DFT results

DFT (PBEsol) predicts that tetragonal PtBa₂O₂F₂ in I4/mmm has a heat of formation of -2.5 eV per atom.
HSE06 hybrid DFT predicts that tetragonal CuFeHf₂ in P4/mmm has a calculated bandgap energy of 0.0 eV.
mTASK gives tetragonal SrBaCs₂Te₂F₂ in P4mm (6 GPa) a calculated bandgap energy of 2.7 eV.
r2SCAN meta-GGA predicts that monoclinic Hg₃Cd₃Se₅Te in C2/m has a mass per unit volume of 8.308 g/cm³, a mean NN distance of 2.802 Å, an a of 12.87 Å, a cell parameter along the b axis of 5.840 Å, a unit cell dimension c of 8.158 Å and a cell angle beta (conventional cell) of 107.7 deg.
DFT (PBEsol) gives orthorhombic Al₅FePdSr in Imm2 a net spin moment of 0.1 μB per atom.
r2SCAN meta-GGA gives tetragonal ordered In₀.₂Sc₀.₈N in I4/m ((001) plane strained biaxially by -0.75%) a mean atomic volume of 12 Å³ per atom.
r2SCAN+D3(BJ) gives rhombohedral WSnS₃Se in R3m a mean atomic volume of 21 Å³ per atom.
G0W0+BSE gives SiC2N4 in Pn-3m (+1.2% biaxial strain in the (111) plane) (remark: doubtful: the result may have an error that comes from the set-up or the analysis) a median optical transition energy of 7.630 eV.
DFT-LDA predicts that trigonal Cd₃BeMg₂S₆ in P3m1 has a calculated Eg^dir of 1.325 eV.
DFT-LDA predicts that monoclinic Al₅Cu₃NiIr in Cm (remark: doubtful: it includes the strain energy of another functional's geometry) has a heat of formation of -0.4 eV per atom.
rigid-ion Morse (force field) gives trigonal SnGe₂O₆ in P3̄1m a B0 of 238 GPa.
TASK predicts that monoclinic Pb₅Mg₂S₅Se₂ in Cm has an effective mass of electrons of 0.30 m_0.